According to r2SCAN+U and HSE06, Ca3Co(SeO3)4 (I41/a) has a max. polar LO freq. of 852 cm^-1.
At the r2SCAN level, Ag1 F1 S1 Sr1 (P4/nmm) shows a max. polar LO freq. of 380 cm^-1.
At the r2SCAN level, Ba3 F2 O5 Sc2 (I4/mmm) shows a max. polar LO freq. of 747 cm^-1.
According to r2SCAN and r2SCAN+rVV10, MgZnSe2 (Pnma) has a max. polar LO freq. of 359 cm^-1.